First-principles data

compound & symmetry & theory & remark & result \\
\hline
BaBi2O4 & C2/m, monoclinic & HSE06+D3(BJ) & - & mean atomic volume 18.2 A^3/atom \\
AgGaSe4Si & I-4, tetragonal & DFT-r2SCAN & - & lowest Γ-point phonon frequency excluding acoustic modes (imaginary reported as negative) 49.03 cm-1; average electronic part of the relative permittivity 6.799; static refractive index n(0) averaged over directions 2.607; refractive index difference ne − no -0.009 \\
PtGaSi & F-43m & r²SCAN+rVV10 & - & near-Fermi-level density of states (DOS, window half-width ≈ 0.2 eV) 0.334 states/eV per atom; ⟨vF⟩ 9.497 10⁵ m/s; isotropically averaged Drude plasma energy 7.328 eV; ρ0λ averaged over transport directions 9.700 10⁻¹⁶ Ω m² \\
Ag2S2SnTe & Imm2, orthorhombic & DFT-PBEsol & - & lowest Γ-point phonon frequency excluding acoustic modes (imaginary reported as negative) 30.88 cm-1 \\
CuTlSe2 & I-42d & B1WC & doubtful: the k-mesh, or the interpolation on it, may be too coarse & calculated Eg^dir 0.310 eV \\
Ga4NP2Bi & Pmm2 & WC & - & calculated band gap Eg 0.00 eV \\
MoS4W & P-6m2, hexagonal & GFN1-xTB (tight binding) & doubtful: it relaxed to a cell whose proportions differ from the given one's by over 8% & lowest Γ-point phonon frequency excluding acoustic modes (imaginary reported as negative) 22.72 cm-1 \\
NbRu3 & Pmm2, orthorhombic & MS0 & doubtful: it includes the strain energy of another functional's geometry & E_form -0.08 eV per atom \\